Computed values

rhombohedral AlSiTe [R-3m, rhombohedral]
functional: the study of doping limits (r2SCAN+rVV10, against HSE06's band edges)
p-type pinning level E_pin − E_VBM: -0.63 eV
n-type doping limit (E_CBM − EF): 0.39 eV
lower of the n-type and p-type doping limits: -0.63 eV

half-Heusler HfPdSn [F-43m, cubic]
functional: the study of doping limits (r2SCAN+rVV10, against HSE06's band edges)
p-type pinning level E_pin − E_VBM: -0.68 eV
n-type doping limit (E_CBM − EF): -0.73 eV

K2MgSe2 [Ibam]
functional: the study of doping limits (r2SCAN+rVV10, against HSE06's band edges)
p-type pinning level E_pin − E_VBM: 0.07 eV
n-type doping limit (E_CBM − EF): -0.14 eV

orthorhombic Ba2ScInTe5 [Cmc21, orthorhombic]
functional: the study of doping limits (r2SCAN+rVV10, against HSE06's band edges)
p-type pinning level E_pin − E_VBM: -0.30 eV
n-type doping limit (E_CBM − EF): 0.07 eV

NaDyS2 [R-3m]
functional: the study of doping limits (r2SCAN+rVV10, against HSE06's band edges)
p-type pinning level E_pin − E_VBM: 0.57 eV
n-type doping limit (E_CBM − EF): -0.39 eV
max(n-type doping limit below CBM, p-type doping limit above VBM): 0.57 eV

CuPt-type In0.5Ga0.5As
functional: the study of doping limits (r2SCAN+rVV10, against HSE06's band edges)
p-type pinning level E_pin − E_VBM: -0.69 eV
n-type doping limit (E_CBM − EF): -0.91 eV

tetragonal ThTiO4 [I41/amd, tetragonal]
functional: the study of doping limits (r2SCAN, against HSE06's band edges)
p-type pinning level E_pin − E_VBM: 1.25 eV

tetragonal Ba3HfSn2O9 [P4/mmm, tetragonal]
functional: the study of doping limits (r2SCAN, against HSE06's band edges)
p-type pinning level E_pin − E_VBM: 0.70 eV
n-type doping limit (E_CBM − EF): -0.85 eV